First-principles data

Calculations on a sheet of ZrSn2Se6 with rSCAN yield a conduction band minimum below the vacuum level of 5.7 eV. With HSE06@PBE, we obtain for a wurtzite-derived ZnSiN$_{2}$(010) slab (film thickness 15.8 Å) a conduction band minimum below the vacuum level of 3.2 eV. Experimentally, SrTiO3 (perovskite, Pm-3m) has an electron affinity of 4.1 eV. With r²SCAN, we obtain for the (100) surface of tetragonal SrTiO3 (I4/mcm) (5.5 Å film) a conduction band minimum below the vacuum level of 2.2 eV. With SCAN, we obtain for a BaTeO$_{3}$(001) slab (P2$_{1}$/m) (film thickness 20.3 Å) a conduction band minimum below the vacuum level of 2.3 eV.